DFT results

The (110) surface of Rh2Pt (I4/mmm) (9.5 Å film) was studied in r²SCAN+SOC, where its surface energy per unit area equals 2.46 J/m2.

Cadmium at the copper position (Cd_Cu) in BeCu₂SiTe₄ (I4̄2m, no. 121) (dopant: Cd, 25%) was studied in DFT-r2SCAN, where its computed HOMO-LUMO energy gap ΔEHL equals 0.000 eV.

Hf₄PtS₁₀ (C2/m, no. 12) was studied in r²SCAN+rVV10 (remark: doubtful), where its me* equals 0.95 m_0.

Within r²SCAN+D3(BJ)-ATM, neutral scandium on the yttrium site (Sc_Y) (site 1 of 4) in ordered Y₃Sc₀.₅Al₀.₅N₄ (P2/m, no. 10) (simulation box of 32 atoms) is found to have a computed largest gap near EF of 0.679 eV and a computed HOMO-LUMO energy gap ΔEHL of 0.679 eV.

TaTi₂SiC₄(112̄0) (P3m1, no. 156) (t_film = 6.5 Å) was studied in MACE-MPA-0 (machine-learned potential), where its surface energy per unit area equals 1.84 J/m2.

A neutral Ru interstitial in K4RuN6O12 (R-3) (46-atom cell, from the pure elements) was studied in MACE-MPA-0 (machine-learned potential), where its defect formation enthalpy ΔHf equals 1.86 eV.

YScSb₂(001) (Pmmn, no. 59) (t_film = 8.4 Å) was studied in DFT-r2SCAN, where its surface energy per unit area equals 1.09 J/m2.

Within DFT-r2SCAN, cadmium at the iron position (Cd_Fe) in MnFe₂ZnN (P4/mmm, no. 123) (sublattice concentration 1/12) (remark: doubtful) is found to have a substitution energy of 2.19 eV.

ordered Zr₀.₆Ti₀.₄S₂ (C2/m, no. 12) was studied in rVV10, where its formation energy equals -1.58 eV/atom.

TiMoS2SeTe (Pm) was studied in rVV10, where its computed bandgap energy equals 0.00 eV.

A free-standing 2D crystal of ThOHCl (R3̄m, no. 166) (3 monolayers) was studied in r²SCAN+D3(BJ), where its cleavage energy equals 0.25 J/m2.

Zr₅Fe₄Rh(110) (P4/mmm, no. 123) (t_film = 6.7 Å) was studied in DFT-HSE06, where its electronic density of states near the Fermi level (within about 0.2 eV) equals 0.515 states/eV per atom, its spin polarization around the Fermi energy equals -9.99 % and its largest atomic spin magnetic moment equals 2.918 Bohr magnetons.

Within r²SCAN+D3(BJ), a sheet of HfTa2Se6 (C2/m) (1 layer) is found to have an electron work function of 4.95 eV.

Within optB88-vdW, a (100) surface slab of Rb₂NbO₃F (thickness ≈ 10 Å, K substituted for the outermost Rb) is found to have a computed direct band gap of 1.359 eV.

The (001) surface of TaNb5Mo6 (Immm) (20.3 Å film) was studied in rev-vdW-DF2, where its electron work function equals 4.61 eV.

Within DFT-r2SCAN, a neutral interstitial helium atom (Heᵢ) in Pt₂CuAl (P4/mmm, no. 123) (simulation box of 32 atoms) is found to have an electronic density of states near the Fermi level (within about 0.4 eV) of 0.212 states/eV per atom.

Within vdW-DF-C09, BaGaAl(112̄0) (P6̄m2, no. 187) (t_film = 13.3 Å) is found to have an electron work function of 2.61 eV.

Within DFT-PBEsol, K2SiP2 (Ibam) is found to have a K0 of 27 GPa.

A neutral Cd-on-Te antisite (site 3 of 3) in CdHgSTe (P3m1) (36-atom cell, from the pure elements) was studied in PBEsol+D3(BJ) (remark: doubtful: it includes the strain energy of another functional's geometry), where its defect formation enthalpy ΔHf equals 2.87 eV.

Within DFT-r2SCAN, iron at the chromium position (Fe_Cr) in NbCrPt₆ (P4/mmm, no. 123) (sublattice concentration 1/4) is found to have a cell parameter a of 3.947 angstrom, a unit-cell parameter c of 7.852 angstrom, a ⟨d⟩ from the doped site to its 12 NNs of 2.785 angstrom and a ΔV_atom/V_atom of -0.179 %.

Within DFT-PBEsol, a (100) surface slab of BaPt₄Si₄ (roughly 13 angstroms thick, using the ordered phase's crystallographic axes) is found to have an electronic density of states near the Fermi level (within about 0.2 eV) of 0.368 states/eV per atom.

Within optB86b-vdW, Al substituting for B in tetragonal Fe2B (I4/mcm) (1 in 8) (remark: doubtful) is found to have a net spin magnetic moment per cell of 30.13 Bohr magnetons.

Within DFT-PBEsol, La₂MnIr₃Si₄ (C222, no. 21) is found to have an electronic density of states near the Fermi level (within about 0.4 eV) of 0.692 states/eV per atom, a spin polarization around the Fermi energy of -14.36 % and a largest atomic spin magnetic moment of 2.254 Bohr magnetons.

AcCN₂F (P2₁/m, no. 11) was studied in HISS, where its computed bandgap energy equals 5.23 eV.

CaMg₄Au₂(001) (P4₂/mnm, no. 136) (t_film = 6.7 Å) was studied in PET-MAD-S 1.6 (machine-learned potential), where its surface energy per unit area equals 0.96 J/m2.

Within DFT (LDA), In substituting for Ga (site 2 of 4) in Ga4AlP3Sb2 (Cm) (1 in 12) (remark: doubtful: it includes the strain energy of another functional's geometry) is found to have a substitution energy of 0.46 eV.

Within DFT-r2SCAN, a neutral germanium vacancy (V_Ge) (site 1 of 3) in Ca₂NbPt₃Ge₄ (P4̄m2, no. 115) (simulation box of 30 atoms) is found to have a mean outward displacement of first-shell atoms from the defect site of 0.002 angstrom and a displacement d_max of the most displaced host atom of 0.153 angstrom.

Calcium at the silver position (Ca_Ag) in AgNCO (P2₁/m, no. 11) (sublattice concentration 1/8) was studied in optB88-vdW (remark: doubtful: it includes the strain energy of another functional's geometry), where its substitution energy equals -3.85 eV.

The (010) surface of HfNbCoSi2 (C2/m) (5.7 Å film) was studied in r²SCAN+rVV10, where its electron work function equals 4.42 eV.

Within DFT-r2SCAN, Zr₃MoRu₂Si₃(010) (Amm2, no. 38) (t_film = 5.9 Å) is found to have an average nearest-neighbor distance of 2.555 angstrom, a height difference between the highest and lowest nuclei in the film of 4.472 angstrom and a minimum distance between any two atoms of 2.394 angstrom.

CdZn2SeTe2 (C222) was studied in DD-r²SCANH, where its computed largest gap near EF equals 0.885 eV and its computed HOMO-LUMO energy gap ΔEHL equals 0.885 eV.

Within DFT-PBEsol, a neutral N vacancy in SrLaRh2N2 (P-4m2) (24-atom cell, from the pure elements) (remark: doubtful) is found to have a defect formation enthalpy ΔHf of 3.16 eV.